First-principles data

hafnium monocarbide [Fm-3m, #225], dissolved Mn, chemical potentials bounded by the elemental phases or spontaneous vacancy formation, competing compounds not considered
functional: PBEsol on r²SCAN geometries
remark: the same calculation in r2SCAN missed its lab check; this route is in doubt
activation energy for Hf-vacancy-mediated diffusion at equilibrium under Hf-rich conditions, referenced to the most stable site: 11.88 eV
activation energy for Hf-vacancy-mediated diffusion at equilibrium under C-rich conditions, referenced to the most stable site: 10.66 eV

HfB2 [P6/mmm], dissolved Ti, rich limits set by the pure elements or spontaneous vacancies, ignoring other compounds
functional: optB86b-vdW on r²SCAN geometries
remark: the same calculation in r2SCAN missed its lab check; may not be converged with the cell's size; this route is in doubt
activation energy for Hf-vacancy-mediated diffusion at equilibrium under Hf-rich conditions, referenced to the most stable site: 10.94 eV
activation energy for Hf-vacancy-mediated diffusion at equilibrium under B-rich conditions, referenced to the most stable site: 7.82 eV